First-principles data

When Ti2MoAl [Fm-3m, cubic] is calculated with SCAN, the density of states within about 0.2 eV of the Fermi level is 0.645 states/eV per atom and the mean Fermi velocity is 3.234 10⁵ m/s. When Fe2Al3 [P-3m1, trigonal] is calculated with HSE06, the density of states within about 0.4 eV of the Fermi level is 0.241 states/eV per atom and the largest spin moment on one atom is 2.773 μB. When B19 TiPd [Pmma] is calculated with HSE06 (remark: without LO-TO splitting), the highest zone-center phonon is 245 cm⁻¹. When KTaSe2 [P-6m2, hexagonal] is calculated with PBEsol, the volume is 22.0 Å³ per atom. When Sr3Ga2O6 [I4/mmm, tetragonal] is calculated with evGW0@r2SCAN, the calculated smallest direct gap is 3.945 eV. When NaInBr4 [I-4] is calculated with r²SCAN, the lowest optical phonon at the zone centre (negative if imaginary) is 31.24 cm⁻¹, the mean electronic relative permittivity is 2.652, the long-wavelength refractive index (mean over directions) is 1.628 and the birefringence (extraordinary less ordinary index) is -0.024. We ran HSE06 on CuCd2As2O8 [P-1, triclinic] and found that its formation energy is -1.26 eV per atom. When LiIrS2 [P-3m1, trigonal] is calculated with rev-vdW-DF2, the calculated smallest direct gap is 1.234 eV. When Ba2AlBiO6 [Fm-3m] is calculated with PBEsol, the formation energy is -2.36 eV per atom. We ran r²SCAN on CuPd2In3 [P4/mmm, tetragonal] and found that its calculated band gap is 0.00 eV. We ran LDA on Ga3AlP2As2 [Pmm2] and found that its volume is 21.0 Å³ per atom. We ran PBEsol on IrAsSe [P213] and found that its mean electronic relative permittivity is 17.10, its long-wavelength refractive index (mean over directions) is 4.135 and its birefringence (extraordinary less ordinary index) is 0.000. When MoNi2Cu [P4/mmm, tetragonal] is calculated with PET-OMat-S (machine-learned potential), the elastic constant C44 is 125.7 GPa, the Poisson's ratio (Hill average) is 0.315, the longitudinal speed of sound in a polycrystal is 5.590 km/s, the transverse speed of sound in a polycrystal is 2.908 km/s and the elastic Debye temperature is 420.5 K. We ran HSE06 on MgBeC4 [Cmmm, orthorhombic] and found that its calculated band gap is 3.29 eV. When CuPS3 [P42/mnm] (at 6 GPa) is calculated with PBEsol (remark: doubtful), the static dielectric constant is 11.3. We ran HSE06 on KFeO3 [R3] and found that its formation energy is -1.16 eV per atom. We ran optPBE-vdW on ScIrNiIn [F-43m, cubic] and found that its density of states within about 0.2 eV of the Fermi level is 0.623 states/eV per atom and its mean Fermi velocity is 4.582 10⁵ m/s. When ZrOHI [R-3m, rhombohedral] (in the unit cell of ThOHI) is calculated with MACE-MPA-0+D3(BJ) (machine-learned potential) (remark: without LO-TO splitting), the highest zone-center phonon is 731 cm⁻¹. When KNaTeBr6 [P312, trigonal] is calculated with HSE06, the calculated smallest direct gap is 3.311 eV. We ran MACE-MPA-0 (machine-learned potential) on LuZrZn6 [P-6m2, hexagonal] (remark: doubtful: the cell is unstable against strain in DFT) and found that its elastic constant C44 is 40.06 GPa and its Poisson's ratio (Hill average) is 0.404. We ran vdW-DF2 on ScHfRu2 [Immm] and found that its density of states within about 0.4 eV of the Fermi level is 0.573 states/eV per atom. When GeSi3C6 [Cm] (at 15 GPa) is calculated with r2SCAN+SOC, the volume is 9.2 Å³ per atom. When Ba2N2Br [C2/c, monoclinic] is calculated with PBEsol, the elastic Debye temperature is 229.6 K. We ran BEEF-vdW on Mg2La3In [P4/mmm, tetragonal] (remark: doubtful: the average over energy may be far from the value at the Fermi level itself, and can even change the other way) and found that its density of states within about 0.2 eV of the Fermi level is 1.276 states/eV per atom.